Crystal & Space group & Functional & Worst-axis resistivity scaling figure of merit ρ0 × λ [×10⁻¹⁶ Ω m²] & Spin polarization of the current [%] \\
\hline
Mg₂Co₅ZnB₂ & P4/mbm, No. 127 & r2SCAN & 32.4 & 41 \\